- Si-I, Au_{Si}-Cr_{i} associate, lowest-energy configuration for each charge state: r2SCAN (remark: the spin is unsure) lowest of the three principal elastic dipole components, charge +1, Fermi level pinned to the VBM (positive = lattice dilation) 4.5 eV, median eigenvalue of Pij for q = +1 and EF = Ev (positive = lattice expansion) 4.5 eV, largest elastic dipole eigenvalue at charge +1, Fermi energy at the valence-band maximum (positive if the lattice expands) 8.1 eV
- alpha-Al2O3 [No. 167], Ga_{Al}-H_{i} associate, lowest-energy configuration for each charge state: DD-r2SCAN (remark: not checked against measurements) lowest of the three principal elastic dipole components, charge +1, Fermi level pinned to the VBM (positive = lattice dilation) 3.6 eV, median eigenvalue of Pij for q = +1 and EF = Ev (positive = lattice expansion) 8.6 eV, largest elastic dipole eigenvalue at charge +1, Fermi energy at the valence-band maximum (positive if the lattice expands) 16.1 eV